Calculations on Th₂AsON in P3m1 with r2SCAN meta-GGA yield a magnetic moment per atom of 0.00 μB/atom. With DFT (PBEsol), we obtain for D022-MgAl₃ a magnetic moment per atom of 0.00 μB/atom. With r2SCAN+rVV10, we obtain for MgPt₂Ge in Cmcm a magnetic moment per atom of 0.00 μB/atom. Calculations on AlB2-type CrB₂ with r2SCAN meta-GGA yield a magnetic moment per atom of 0.00 μB/atom. Calculations on Co₃Ru in P6̄m2 with r2SCAN meta-GGA yield a magnetic moment per atom of 0.00 μB/atom. With r2SCAN meta-GGA, we obtain for BaSiTeO₆ in P312 a magnetic moment per atom of 0.00 μB/atom. With r2SCAN meta-GGA, we obtain for Ag₂BeGeSe₄ in I4̄ a magnetic moment per atom of 0.00 μB/atom. With r2SCAN meta-GGA, we obtain for HfNbInC in P3̄m1 a magnetic moment per atom of 0.00 μB/atom. Calculations on Ba₃Ti₄O₉ in R3̄m with HSE06 hybrid DFT yield a magnetic moment per atom of 0.00 μB/atom. Calculations on MnCo in P4/mmm with revTPSS yield a magnetic moment per atom of 0.00 μB/atom. With r2SCAN+U, we obtain for Li₂Ni₃F₈ in P4₃32 (remark: the magnetic order is undecided) a magnetic moment per atom of 0.46 μB/atom. With r2SCAN meta-GGA, we obtain for LiGaAs2O7 in C2 a magnetic moment per atom of 0.00 μB/atom. Calculations on HfTi3N in Pm-3m with r2SCAN meta-GGA yield a magnetic moment per atom of 0.00 μB/atom. Calculations on Cu3Ti3S8 in R-3m with r2SCAN meta-GGA yield a magnetic moment per atom of 0.00 μB/atom. Calculations on Ca₂BeSi₂O₇ in P4̄2₁m with r2SCAN meta-GGA yield a magnetic moment per atom of 0.00 μB/atom. With r2SCAN meta-GGA, we obtain for Ti₅S₈ in C2/m (remark: the magnetic order is undecided) a magnetic moment per atom of 0.00 μB/atom. With r2SCAN meta-GGA, we obtain for V₂GeN in P6₃/mmc a magnetic moment per atom of 0.00 μB/atom. Calculations on rock-salt SrO with SCAN yield a magnetic moment per atom of 0.00 μB/atom. With r2SCAN meta-GGA, we obtain for Ca₂GaSbN₄ in P2₁ a magnetic moment per atom of 0.00 μB/atom. Calculations on CrMoO₄ in Cmmm with r2SCAN meta-GGA yield a magnetic moment per atom of 0.00 μB/atom. With r2SCAN+rVV10, we obtain for AgCd₂AlTe₄ in I4̄2m a magnetic moment per atom of 0.00 μB/atom. Calculations on Pt₅In₂Al in Pbam with r2SCAN meta-GGA yield a magnetic moment per atom of 0.00 μB/atom. With HSE06 hybrid DFT, we obtain for Na₂CoGaO₄ in P2₁ a magnetic moment per atom of 0.00 μB/atom. Calculations on Ni₃(PO₄)(P₂O₇) in P2₁/c with r2SCAN+U yield a magnetic moment per atom of 0.00 μB/atom. Calculations on Ra₈Y₄CuW₃O₂₄ in I4/mmm with r2SCAN+U+rVV10 yield a magnetic moment per atom of 0.00 μB/atom. With r2SCAN meta-GGA, we obtain for CdCN2 in R-3m a magnetic moment per atom of 0.00 μB/atom. With r2SCAN meta-GGA, we obtain for CoAsS in Pmn2₁ a magnetic moment per atom of 0.00 μB/atom. Calculations on CsK₂Sb in Fm3̄m with r2SCAN+rVV10 yield a magnetic moment per atom of 0.00 μB/atom. With r2SCAN meta-GGA, we obtain for ScNbN₂ in R3̄m a magnetic moment per atom of 0.00 μB/atom. Calculations on Ba3Sc2F12 in P4/mbm with r2SCAN meta-GGA yield a magnetic moment per atom of 0.00 μB/atom. Calculations on DyMnSi in Pnma with r2SCAN meta-GGA (remark: 4f moments left out) yield a magnetic moment per atom of 0.00 μB/atom. With r2SCAN meta-GGA, we obtain for filled skutterudite CeFe4P12 in Im-3 a magnetic moment per atom of 0.00 μB/atom.